Computed values

Crystal & Symmetry & Case & Functional & Result \\
\hline
PtS & P42/mmc & at 6 GPa & GGA-PBEsol & lowest ω$_{opt}$(Γ) (< 0 if imaginary) 108.3 cm^-1 \\
tetragonal SnZnHfSc & P4mm, #99 & - & r²SCAN & ΔE$_{f}$ -0.3 eV/atom \\
rhombohedral ZnSn$_{2}$Cd$_{2}$Se$_{5}$ & R3m, #160 & - & mBEEF & conduction-band effective mass 0.63 m_e \\
tetragonal ordered PbSe$_{0.25}$Te$_{0.75}$ & P4/mmm, #123 & +3% biaxial strain in the (110) plane & HSE & calculated band gap 0.8 eV \\